Computed values

Formula, Case, Method, Remark, Result
amorphous SiO2 with 4.1 OH per nm², "band of the C-C stretch of CH bonded to two C (mixed with the bend of CH bonded to two C; skeletal bend at Si bonded to C and three O; the 3rd highest in wavenumber of 4 such; one mode per cell) at the reacting site after the step O-H* + SiPh(OMe)3 → O-SiPh(OMe)2* + MeOH, 1.5 nm² cell", PBEsol, "not checked against measurements; one small patch, and a learned potential made the glass; the product may have lower forms", "infrared intensity (per cell, field normal to the surface) 0.3 km/mol"
(-111) facet of monoclinic HfO2 hydroxylated to 2.3 terminal and 2.3 bridging OH sites per nm², "band of the symmetric C-H stretch of CH3 bonded to C (one mode per cell) at the reacting site after the step O-H* + ZnEt2 → O-ZnEt* + C2H6, 1.3 nm² per periodic cell", PBEsol, not checked against measurements; the product may have lower forms, "infrared intensity (per cell, field normal to the surface) 0.9 km/mol"
"NH2/H-terminated Si(100)-(2×1) (one of each per dimer, all NH2 on the same side of the dimer row)", "band of the rock of NH2 bonded to Si (2 modes per cell) at the reacting site after the step N-H* + HfCl4 → N-HfCl3* + HCl, 1.2 nm² per periodic cell", r²SCAN+rVV10, "not checked against measurements; this method's intensities are noisy on Si and Ge, and weak ones by twofold or more; the product may have lower forms", "infrared intensity (per cell, field normal to the surface) 6.2 km/mol"
β-Si3N4(0001) with 6.0 NH2/nm² and 6.0 NH/nm², "band of the rock of NH2 bonded to Si (the higher in wavenumber of 2 such; 4 modes per cell) at the reacting site after the step N-H* + MoF6 → N-MoF5* + HF, 1.5 nm² per periodic cell", PBEsol, "not checked against measurements; the product may have lower forms; rough, from few k-points", "infrared intensity (per cell, summed over both in-plane directions) 190 km/mol"